According to r2SCAN, Ba2NiTeO6 in R-3m has an E_form of -2.1 eV per atom.
At the rev-vdW-DF2 level, GeAsF7 in R3m shows an E_form of -2.3 eV per atom.
According to r2SCAN, Gd2CF2 in P-3m1 has an E_form of -2.6 eV per atom.
At the r2SCAN level, NaPH2 in I-4 shows an E_form of -0.2 eV per atom.
According to r2SCAN+rVV10, Cs2AgGaBr6 in P2_1/m has an E_form of -1.3 eV per atom.
At the r2SCAN+rVV10 level, NaNbO2 in P6_3/mmc shows an E_form of -2.5 eV per atom.
According to r2SCAN+rVV10, PbSn4Te5 in I4/mmm has an E_form of -0.3 eV per atom.
According to PBE, Na2NbF7 in C2 has an E_form of -3.1 eV per atom.
According to r2SCAN, ordered CsSe0.25S0.75 in Pmm2 has an E_form of -1.1 eV per atom.
According to r2SCAN, V2O2N in C2/c has an E_form of -2.1 eV per atom.
According to r2SCAN, rock salt YTe in Fm-3m has an E_form of -1.5 eV per atom.
According to r2SCANh, LiCuMgS2 in P2/m has an E_form of -1.2 eV per atom.
According to r2SCAN, URuGe in P-62m has an E_form of -0.5 eV per atom.
At the r2SCAN+rVV10 level, K3TbAs2 in P-3m1 shows an E_form of -0.6 eV per atom.
At the HSEsol level, wurtzite BeSe in P6_3mc shows an E_form of -1.0 eV per atom.
At the r2SCAN level, CrBN2 in R-3m shows an E_form of -0.8 eV per atom.
Experiment gives PdHg (P4/mmm) a formation enthalpy of -11.3 kcal/mol. At the r2SCAN level, PdHg in P6/mmm (no spin) shows an E_form of -0.2 eV per atom.
At the r2SCAN+U level, Mg3Ni2F12 in R3 shows an E_form of -2.9 eV per atom.
According to r2SCAN, Ni7Se6 in P-62m has an E_form of -0.2 eV per atom.
At the r2SCAN level, YbAsO4 in I4_1/amd shows an E_form of -2.4 eV per atom.
At the r2SCAN level, CsRbZrF6 in F-43m shows an E_form of -3.6 eV per atom.
At the r2SCAN+rVV10 level, Pb2Sb2Te5 in P-3m1 shows an E_form of -0.3 eV per atom.
At the r2SCAN+D3 level, PF5 in P6_3/mmc shows an E_form of -2.8 eV per atom.
At the r2SCAN+U+rVV10 level, ordered WBr1.5Cl1.5 in Pmma shows an E_form of -0.8 eV per atom.